Simulation summary

- adsorbate-free β-Si3N4(0001), Si atom (bonded to 2 C and 2 N, and to N of the surface) of intact adsorbed SiMe2(NMe2)2, coverage 0.67 per nm²: PBEsol ΔSCF on r²SCAN+rVV10 geometries (remark: not checked against measurements; the surface is metastable, as it has a lower form; at best metastable, as a reacted form is lower) change in Si 2p3/2 binding energy from that of Si bonded to 2 N and 2 C in bis(dimethylamino)dimethylsilane (BDMADMS) vapour 1.78 eV
- baddeleyite (ZrO2), defect pair of interstitial H and an Al dopant on a Zr site, charge +1, spin 1/2, about C1 symmetry, nucleus: Zr with 7 O at 2.02 to 2.33 Å, 2.14 Å from the atom with the most spin: DD-PBE0 on HSE06 geometries (remark: a lower, rearranged state exists; the isotropic part lacks core polarization) anisotropic component (A∥ − A_iso)/2 of the ⁹¹Zr hyperfine tensor -0.48 MHz
- shorted capacitor of monoclinic (P21/c) HfO2 (001) between RuAl(110) electrodes, 8 cation planes thick, clamped to the polar phase's lattice, twofold axis a along the polar phase's long axis, CsCl-type RuAl strained to fit the film, abrupt single-domain model, planes counted from an interface, mean of both sides: r²SCAN+rVV10 (remark: not checked against measurements) PDOS of cation plane 1 at the Fermi level 0.0705 per eV per cation, PDOS of cation plane 2 at the Fermi level 0.0033 per eV per cation, PDOS of cation plane 3 at the Fermi level 0.00021 per eV per cation, PDOS of cation plane 4 at the Fermi level 1.3e-05 per eV per cation
- Ni (space group Fm-3m), free-standing 0.73 nm diameter [100] nanowire, 14 atoms per repeat: r²SCAN on rescaled PBEsol geometries (remark: not checked against measurements) per-atom excess energy E_exc vs. bulk (0 K) 0.989 eV/atom, surface excess energy based on nominal area at 0 K 2.77 J m-2